Simulation summary

PBE0-D3(BJ) run on gas-phase reaction ReCp(CO)2(CNMe) → ReCp(CO)2 + CNMe, CNMe: methyl isocyanide finished: Re-C distance to the leaving ligand in the reactant = 1.951 Å, total Wiberg-Mayer bond order to the leaving ligand = 0.98, relaxed force constant of the bond that breaks = 333 N/m, Bader charge on the leaving ligand in the reactant = -0.14 e, electronic dissociation energy to unrelaxed fragments = 325 kJ/mol
PBE0-D3(BJ) run on gas-phase reaction ReCp(C2H4)(CO)2 → ReCp(CO)2 + C2H4 finished: Re-C distance to the leaving ligand in the reactant = 2.214 Å, total Wiberg-Mayer bond order to the leaving ligand = 1.08, Bader charge on the leaving ligand in the reactant = -0.22 e, electronic dissociation energy to unrelaxed fragments = 313 kJ/mol
PBE0-D3(BJ) run on gas-phase reaction ReH(CO)5 → ReH(CO)4 + CO finished: Re-C distance to the leaving ligand in the reactant = 1.989 Å, total Wiberg-Mayer bond order to the leaving ligand = 0.82, relaxed force constant of the bond that breaks = 274 N/m, Bader charge on the leaving ligand in the reactant = -0.19 e, electronic dissociation energy to unrelaxed fragments = 240 kJ/mol
PBE0-D3(BJ) run on gas-phase reaction ReCp(CO)2(PH3) → ReCp(CO)(PH3) + CO finished: Re-C distance to the leaving ligand in the reactant = 1.895 Å, total Wiberg-Mayer bond order to the leaving ligand = 1.23, relaxed force constant of the bond that breaks = 412 N/m, Bader charge on the leaving ligand in the reactant = -0.38 e, electronic dissociation energy to unrelaxed fragments = 358 kJ/mol